Simulation summary

Q: What does r2SCAN+rVV10 give for an unsupported (111) nanosheet comprising 10 cationic layers of orthorhombic Pca21-HfO2 (bare slab, polar direction along c) (remark: not checked against measurements)?
A: The mean cation Bader charge in cation layer 7 (counted from the polarization's positive face) is 2.66 e, the mean cation Bader charge in cation layer 8 (counted from the polarization's positive face) is 2.66 e, the mean cation Bader charge in cation layer 9 (counted from the polarization's positive face) is 2.67 e and the mean cation Bader charge in cation layer 10 (counted from the polarization's positive face) is 2.64 e.